First-principles data

With SevenNet-0 (machine-learned potential), we obtain for trigonal SrSn2Se3 in P-3m1 an elastic modulus C44 of 30.94 GPa, a Hill-averaged Poisson ratio of 0.310, a polycrystalline P-wave velocity of 3.603 km/s, an isotropic aggregate VS of 1.890 km/s and a Debye characteristic temperature from elastic data of 204.4 K.
Calculations on MoRh3Zn2 in P4/mmm with PET-OMAD-S (machine-learned potential) yield an elastic modulus C44 of 133.8 GPa, a Hill-averaged Poisson ratio of 0.314, a polycrystalline P-wave velocity of 5.481 km/s, an isotropic aggregate VS of 2.852 km/s and a Debye characteristic temperature from elastic data of 398.8 K.
Calculations on tetragonal Y4Sc3 in I4/mmm with PET-OMAD-S (machine-learned potential) yield an elastic modulus C44 of 30.74 GPa, a Hill-averaged Poisson ratio of 0.268, a polycrystalline P-wave velocity of 4.102 km/s, an isotropic aggregate VS of 2.311 km/s and a Debye characteristic temperature from elastic data of 253.3 K.
With r²SCAN, we obtain for tetragonal CuGa2PS2 in I-4m2 an elastic modulus C44 of 56.65 GPa, a Hill-averaged Poisson ratio of 0.282, a polycrystalline P-wave velocity of 5.789 km/s, an isotropic aggregate VS of 3.188 km/s and a Debye characteristic temperature from elastic data of 395.3 K.
With r²SCAN, we obtain for trigonal AgAlS2 in P3m1 an elastic modulus C44 of 21.71 GPa, a Hill-averaged Poisson ratio of 0.322, a polycrystalline P-wave velocity of 5.395 km/s, an isotropic aggregate VS of 2.767 km/s and a Debye characteristic temperature from elastic data of 350.2 K.
With PET-OMat-S (machine-learned potential), we obtain for hexagonal Y3MnAl3Si2 in P-62m (remark: not the ground state) an elastic modulus C44 of 88.52 GPa, a Hill-averaged Poisson ratio of 0.173, a polycrystalline P-wave velocity of 6.103 km/s, an isotropic aggregate VS of 3.836 km/s and a Debye characteristic temperature from elastic data of 468.7 K.
Calculations on tetragonal Cs2MoOF5 in I4mm with SevenNet-l3i5+D3(BJ) (machine-learned potential) yield an elastic modulus C44 of 4.60 GPa, a Hill-averaged Poisson ratio of 0.347, a polycrystalline P-wave velocity of 2.215 km/s, an isotropic aggregate VS of 1.071 km/s and a Debye characteristic temperature from elastic data of 128.6 K.
With MACE-MPA-0 (machine-learned potential), we obtain for tetragonal NbNi8 in I4/mmm an elastic modulus C44 of 119.2 GPa, a Hill-averaged Poisson ratio of 0.319, a polycrystalline P-wave velocity of 6.038 km/s, an isotropic aggregate VS of 3.111 km/s and a Debye characteristic temperature from elastic data of 457.8 K.
Calculations on Zn2Al3MnS8 in R-3m with PET-OMat-S (machine-learned potential) yield an elastic modulus C44 of 40.27 GPa, a maximum phonon frequency at Γ (simulation cell) of 421.6 cm-1, a Hill-averaged Poisson ratio of 0.259, a polycrystalline P-wave velocity of 6.391 km/s, an isotropic aggregate VS of 3.643 km/s and a Debye characteristic temperature from elastic data of 458.5 K.
Calculations on cubic BaMnIn3 in Pm-3m with r²SCAN yield an elastic modulus C44 of 13.50 GPa, a maximum local spin moment of 2.736 μ_B, a Hill-averaged Poisson ratio of 0.260, a polycrystalline P-wave velocity of 3.490 km/s, an isotropic aggregate VS of 1.989 km/s and a Debye characteristic temperature from elastic data of 217.0 K.
Calculations on tetragonal WMoPt4 in P4/mmm with PET-OMAD-S (machine-learned potential) yield an elastic modulus C44 of 111.7 GPa, a Hill-averaged Poisson ratio of 0.324, a polycrystalline P-wave velocity of 4.615 km/s, an isotropic aggregate VS of 2.356 km/s and a Debye characteristic temperature from elastic data of 318.5 K.
Calculations on tetragonal CaPd4P2 in P4_2/mnm with MACE-MPA-0 (machine-learned potential) yield an elastic modulus C44 of 39.40 GPa, a Hill-averaged Poisson ratio of 0.368, a polycrystalline P-wave velocity of 4.587 km/s, an isotropic aggregate VS of 2.099 km/s and a Debye characteristic temperature from elastic data of 278.4 K.
With MACE-MPA-0 (machine-learned potential), we obtain for tetragonal In5PAs4 in I4/mmm an elastic modulus C44 of 19.87 GPa, a Hill-averaged Poisson ratio of 0.314, a polycrystalline P-wave velocity of 3.965 km/s, an isotropic aggregate VS of 2.063 km/s and a Debye characteristic temperature from elastic data of 242.0 K.
Calculations on In2CoNiSb2 in R3m with MACE-MPA-0 (machine-learned potential) yield an elastic modulus C44 of 40.59 GPa, a Hill-averaged Poisson ratio of 0.298, a polycrystalline P-wave velocity of 3.898 km/s, an isotropic aggregate VS of 2.092 km/s and a Debye characteristic temperature from elastic data of 254.8 K.
With MACE-MPA-0 (machine-learned potential), we obtain for YZr2Zn9 in R-3m an elastic modulus C44 of 50.67 GPa, a Hill-averaged Poisson ratio of 0.258, a polycrystalline P-wave velocity of 4.524 km/s, an isotropic aggregate VS of 2.583 km/s and a Debye characteristic temperature from elastic data of 332.8 K.
With MACE-MPA-0 (machine-learned potential), we obtain for tetragonal La4Al3O10 in I4/mmm an elastic modulus C44 of 111.1 GPa and a Hill-averaged Poisson ratio of 0.254.
With EAM (force field), we obtain for trigonal Co5Pt3Ni6 in P3m1 an elastic modulus C44 of 57.18 GPa and a Hill-averaged Poisson ratio of 0.354.
Calculations on hexagonal HfTiSn in P-62m with MACE-MPA-0 (machine-learned potential) yield an elastic modulus C44 of 80.42 GPa, a maximum phonon frequency at Γ (simulation cell) of 243.6 cm-1, a Hill-averaged Poisson ratio of 0.331, a polycrystalline P-wave velocity of 4.445 km/s, an isotropic aggregate VS of 2.235 km/s and a Debye characteristic temperature from elastic data of 273.2 K.
Calculations on trigonal CrTi2MoN4 in P3m1 with PBEsol yield an elastic modulus C44 of 215.4 GPa, a Hill-averaged Poisson ratio of 0.238, a polycrystalline P-wave velocity of 9.410 km/s, an isotropic aggregate VS of 5.517 km/s and a Debye characteristic temperature from elastic data of 870.9 K.
Calculations on MgZr4Zn in P4/mmm with SevenNet-l3i5 (machine-learned potential) yield an elastic modulus C44 of 43.41 GPa, a Hill-averaged Poisson ratio of 0.358, a polycrystalline P-wave velocity of 4.348 km/s, an isotropic aggregate VS of 2.043 km/s and a Debye characteristic temperature from elastic data of 245.0 K.
Calculations on orthorhombic CuIn2AsTe2 in F222 with PBEsol (remark: doubtful: it relaxed to a cell whose proportions differ from the given one's by over 8%) yield an elastic modulus C44 of 30.07 GPa, a Hill-averaged Poisson ratio of 0.317, a polycrystalline P-wave velocity of 3.738 km/s, an isotropic aggregate VS of 1.936 km/s and a Debye characteristic temperature from elastic data of 209.5 K.
Calculations on BaPdGa in P63/mmc with PET-OMat-S (machine-learned potential) yield an elastic modulus C44 of 10.75 GPa and a Hill-averaged Poisson ratio of 0.396.
With PET-OMat-S+D3(BJ) (machine-learned potential), we obtain for rhombohedral ZrSHBr in R3m an elastic modulus C44 of 8.08 GPa and a Hill-averaged Poisson ratio of 0.257.
Calculations on tetragonal BaPdP in I4_1md with MACE-MPA-0 (machine-learned potential) yield an elastic modulus C44 of 26.30 GPa, a Hill-averaged Poisson ratio of 0.313, a polycrystalline P-wave velocity of 3.995 km/s, an isotropic aggregate VS of 2.084 km/s and a Debye characteristic temperature from elastic data of 238.9 K.